Calculations on EuH2 (space group Pnma) (at 300 K) with r2SCAN meta-GGA yield a cubic forces at classical thermal displacements percent of harmonic of 23, a four phonon percent of heat carrying phonons scattering of 8 and a tunnelling percent of conductivity of 2.
Calculations on monoclinic SrGeO3 (space group C2/c, monoclinic) (at 300 K) with r2SCAN meta-GGA yield a cubic forces at classical thermal displacements percent of harmonic of 16, a four phonon percent of heat carrying phonons scattering of 12 and a tunnelling percent of conductivity of 21.
Calculations on MnGaGe (space group P4/nmm) (at 300 K) with r2SCAN meta-GGA yield a cubic forces at classical thermal displacements percent of harmonic of 21, a four phonon percent of heat carrying phonons scattering of 11 and a tunnelling percent of conductivity of 4.
Calculations on Mn3Ni2 (space group P4/mmm) (at 600 K) with r2SCAN meta-GGA yield a cubic forces at classical thermal displacements percent of harmonic of 21, a four phonon percent of heat carrying phonons scattering of 15 and a tunnelling percent of conductivity of 8.